Si$_{0.5}$Ge$_{0.5}$(100) slab with one Si-bound OH and one Ge-bound H per dimer, alternating between the two sides of the row, O atom (in C2H4O2; bonded to H and C; accepting an H bond from O) of reacted acetic acid (inserted into a surface Ge-Si bond), at a coverage of 0.82/nm² by r2SCAN ΔSCF on r2SCAN+rVV10 geometries (remark: one random arrangement of the alloy; other products may be lower) -> core-level O 1s binding energy (from the vacuum level of the adsorbate-free surface, calibrated to one measured line) 537.59 eV
Si-Si bond scission by OH⁻(aq) in Si(OSiH$_{3}$)$_{2}$(SiH$_{3}$)-SiH$_{3}$ (a molecular model of Si under native oxide), 3 added explicit waters, c(etchant) = 1 mol/L, along the associative path by B3LYP-D4/C-PCM (remark: this method missed its lab check; rough, as its top isn't a saddle) -> Gibbs energy rise at 25 °C (between the two points that set ωB97M-V's barrier) 35.8 kJ/mol
hexagonal B2 Zr1 in No. 191, AlB$_{2}$-type, (11$\bar{2}$2)[$\bar{1}$$\bar{1}$23] shear, other stress components relaxed by GGA-PBEsol -> true shear stress (at 1.4% shear strain) 2.65 GPa, true shear stress (at 3.5% shear strain) 6.62 GPa, true shear stress (at 7% shear strain) 13.2 GPa, true shear stress (at 10.5% shear strain) 19.6 GPa, true shear stress (at 14% shear strain) 25.6 GPa, true shear stress (at 17.5% shear strain) 30.9 GPa
CH$_{3}$NH(a) → CH$_{3}$(a) + NH(a) at the Si-terminated NiSi$_{2}$(111) surface by rev-vdW-DF2 (remark: not checked against measurements) -> reaction energy (each species adsorbed separately) 0.09 eV
orthorhombic B1 Ru1 Ta1 in No. 51, r2SCAN-relaxed structure, b < c < a by HSE06 + Boltzmann transport with a constant relaxation time (remark: the same calculation in r2SCAN missed its lab check on Hall coefficients for a constant mean free path; a component's sign depends on the scattering that is assumed; so anisotropic that a polycrystal's value can lie far from the mean) -> ordinary weak-field Hall coefficient at 295 K (negative if electron-like) (field along a) -0.125 ×10⁻¹⁰ m³/C, ordinary weak-field Hall coefficient at 295 K (negative if electron-like) (field along b) -8.70 ×10⁻¹⁰ m³/C, ordinary weak-field Hall coefficient at 295 K (negative if electron-like) (field along c) -1.39 ×10⁻¹⁰ m³/C, ordinary weak-field Hall coefficient at 295 K (negative if electron-like) (averaged over directions) -3.40 ×10⁻¹⁰ m³/C
bare Ir(111) surface, surface Ir atom (bonded to 9 Ir, and to C of the adsorbate; 0.1 Å above the adsorbate-free surface's top heavy atom; one of 2 alike) beside the adsorbed product of the step CoCp(CO)2 → Co(C5H5)(CO)* + CO*, at a coverage of 0.98/nm² by r2SCAN ΔSCF on r2SCAN+rVV10 geometries (remark: its lab check passed, but had no case like this; the product may have lower forms) -> core-level Ir 4f7/2 binding energy (from the Fermi level, calibrated to one measured line) 60.42 eV, core-level Ir 4f7/2 binding-energy shift (relative to the substrate's own line) -0.39 eV, initial-state part of the Ir 4f7/2 shift (relative to the substrate's own line) -0.45 eV, final-state (screening) part of the Ir 4f7/2 shift (relative to the substrate's own line) 0.06 eV
amorphous SiO$_{2}$ with a methylated surface, used as a model of SiOCH, having 2.8 Si-CH$_{3}$ and 1.4 OH per square nanometer, tetrakis(dimethylamido)hafnium adsorbed on a full inhibitor layer of butylphosphonic acid (bound by BuPO3H2 + OH* → PC4H10O3* + H2O; 0.7 per nm²), cell footprint 1.45 nm², gas pressure set to 10 Pa by transition-state theory on optB88-vdW//r2SCAN+rVV10 (remark: not checked against measurements; one patch of a glass that a learned potential made; the slab may have a lower form; with estimated vibrations) -> log10 of the equilibrium fractional coverage by the intact molecule, ignoring reactions (250 °C) -5.9
gaseous Ru(chd), name: (1,3-cyclohexadiene)ruthenium by binary-encounter-Bethe (BEB) theory on Hartree-Fock orbitals with an ωB97M-V threshold (remark: not checked against measurements; Hartree-Fock's electronic state may differ from DFT's) -> total electron-impact ionization cross section at 50 eV 21.6 Å², total electron-impact ionization cross section at 70 eV 22.4 Å², total electron-impact ionization cross section at 100 eV 21.6 Å², total electron-impact ionization cross section at 200 eV 17.1 Å², total electron-impact ionization cross section at 500 eV 9.98 Å², total electron-impact ionization cross section at 1000 eV 6.04 Å²
bare Mo(110) surface, C atom (bonded to 3 H and Hf, and to 2 Mo of the surface) of intact adsorbed HfCp2Me2, at a coverage of 0.89/nm² by r2SCAN ΔSCF on r2SCAN+rVV10 geometries (remark: its lab check passed, but had no case like this; partly dissociated, with a bond stretched by over 18%; at best metastable, as a reacted form is lower) -> core-level C 1s binding energy (from the Fermi level, calibrated to one measured line) 284.52 eV
As dangling bond (backed by one As, one Ga and one In) with added Cl near the interface of Al2O3 on As-terminated In0.5Ga0.5As(001), top interface Al$_{2}$O$_{3}$/In$_{0.5}$Ga$_{0.5}$As(001) with As termination, no. 1, 0.9 Å on the In$_{0.5}$Ga$_{0.5}$As side by HISS (remark: one site in one model; one charge is only metastable; a lower structure may be missing; the passivant doesn't stay bonded at the defect; the defect moves or rebonds away from this site; a nearby site is lower; a lower state of another sort isn't counted; the same calculation in HSE06 missed its lab check) -> transition level above valence band of In0.5Ga0.5As (0/-1) -0.02 eV
amorphous InGaZnO$_{4}$ with a low mass density of 4.75 g cm⁻³, O atom (bonded to 2 Ga and 1 Zn; 2.93 Å from the defect) at an O vacancy holding one H (charge +1; as H on metal; the missing O was bonded to 1 Ga and 3 Zn; nearest metals Ga at 1.7 Å, Zn at 2.0 Å, Zn at 2.3 Å, Zn at 2.6 Å and Ga at 3.8 Å) by r²SCAN (remark: not checked against measurements; a learned potential made the glass; without the cell's charged background, about 0.2 eV higher per unit of positive charge; with the core hole its sign may differ) -> initial-state O 1s binding-energy shift (relative to its element's mean in the defect-free film) -0.15 eV, initial-state O 1s binding-energy shift (relative to the same atom without the defect) 0.35 eV
PF$_{3}$⁻ formation from Ru(PF$_{3}$)$_{2}$ by gas-phase DEA with loss of neutral Ru(PF$_{3}$) by B2GP-PLYP-D3(BJ)//ωB97X-D3(BJ) (remark: not checked against measurements; a ground state's spin is unsure) -> thermochemical threshold energy at 0 K 2.09 eV